Q: What does PBE give for the (112) face of tetragonal ThSi₂ (thorium disilicide) (I4₁/amd, #141)?
A: The surface energy is 0.90 J/m².

Task: estimate the PBE result for the (100) surface of B2 TiOs (Pm-3m).
Answer: surface energy 3.15 J/m²

Task: estimate the r²SCAN+rVV10 result for the (111) surface of ZrCu2Zn (Fm-3m).
Answer: surface energy 2.20 J/m²

Q: What does r²SCAN+D4 give for the (001) surface of tetragonal YOCl (P4/nmm)?
A: The surface energy is 0.27 J/m².

Task: estimate the r2SCAN result for the (001) face of tetragonal LuYO₂Cl₂ (P4mm, #99).
Answer: surface energy 0.16 J/m²

Task: estimate the r²SCAN+rVV10 result for the (001) face of tetragonal Mg₃W₄Mo₄B₈ (I4̄m2, #119).
Answer: surface energy 0.83 J/m²

Q: What does r2SCAN give for the (100) face of orthorhombic LiNb₂Se₄ (Pnnm, #58)?
A: The surface energy is 0.26 J/m².

Q: What does r²SCAN+rVV10 give for the (110) face of cubic NaPb₃ (Pm3̄m, #221)?
A: The surface energy is 0.49 J/m².

Q: What does r2SCAN give for the (111) surface of CaAuPb (Pnma)?
A: The surface energy is 0.73 J/m².

Q: What does r²SCAN+rVV10 give for the (100) face of monoclinic Hf₂N₂Po (C2/c, #15) (differently terminated) (remark: may be polar)?
A: The surface energy is 1.38 J/m².

Q: What does r2SCAN give for the (100) face of cubic ZrNb (Pm3̄m, #221)?
A: The surface energy is 1.78 J/m².

Task: estimate the r2SCAN result for the (0001) face of rhombohedral KCu₄Sb₂ (R3̄m, #166) (differently terminated).
Answer: surface energy 0.57 J/m²